We ran EAM (force field) on CoAl2 (space group P-3m1) (at 4 GPa) and found that its min. optical phonon freq. at Γ (imag. as negative) is 186.6 1/cm.

When ordered Mg0.5Cd0.5Te (space group #115) (+2.4% uniaxial strain along [001], other dimensions held) is calculated with DFT-PBEsol, the min. optical phonon freq. at Γ (imag. as negative) is 45.54 1/cm.

We ran MACE-MPA-0 (machine-learned potential) on intermetallic Fe7Co3Pd3Ni (space group #99) and found that its min. optical phonon freq. at Γ (imag. as negative) is 49.17 1/cm.

We ran MACE-MPA-0 (machine-learned potential) on intermetallic CoAgAl2 (space group #123) and found that its min. optical phonon freq. at Γ (imag. as negative) is 83.69 1/cm.

When beta-Ge3N4 (-1.2% biaxial strain in the (0001) plane) is calculated with DFT-PBEsol, the min. optical phonon freq. at Γ (imag. as negative) is 104.8 1/cm and the one-third of the trace of the high-frequency dielectric tensor is 5.125.

When ordered InAs0.5Sb0.5 (space group #115) is calculated with WC, the min. optical phonon freq. at Γ (imag. as negative) is 40.28 1/cm.

We ran Stillinger-Weber (force field) on ordered ZnS0.8Te0.2 (space group #160) and found that its min. optical phonon freq. at Γ (imag. as negative) is 45.47 1/cm.

We ran MACE-MPA-0 (machine-learned potential) on MoOsSe2Te2 (space group #10) and found that its min. optical phonon freq. at Γ (imag. as negative) is 54.35 1/cm.

We ran MACE-MPA-0 (machine-learned potential) on intermetallic Ti4FeIr2Co (space group #166) and found that its min. optical phonon freq. at Γ (imag. as negative) is 88.84 1/cm.

We ran vdW-DF-cx on AlPNAs (space group P-6m2) and found that its min. optical phonon freq. at Γ (imag. as negative) is -255.6 1/cm.

When thallium lutetium telluride (TlLuTe2) (space group #166) (on the lattice of TlSbTe2) is calculated with DFT-PBE, the min. optical phonon freq. at Γ (imag. as negative) is 39.23 1/cm.

When NiAs-type NiBi is calculated with DFT (r2SCAN), the min. optical phonon freq. at Γ (imag. as negative) is 93.32 1/cm.

We ran SevenNet-0 (machine-learned potential) on Sn2ZrGeO8 (space group Pmm2) and found that its min. optical phonon freq. at Γ (imag. as negative) is -160.8 1/cm.

When 4H-GeC (space group #186) (+1% biaxial strain in the (0001) plane) is calculated with DFT (LDA), the min. optical phonon freq. at Γ (imag. as negative) is 124.1 1/cm.

We ran DFT (LDA) on molybdenum zirconium nitride (MoZrN2) (space group #187) and found that its min. optical phonon freq. at Γ (imag. as negative) is 141.2 1/cm.

When HfSnO4 (space group Cmmm) (+2.4% uniaxial strain along [001]) is calculated with DFT-PBEsol, the min. optical phonon freq. at Γ (imag. as negative) is 115.0 1/cm.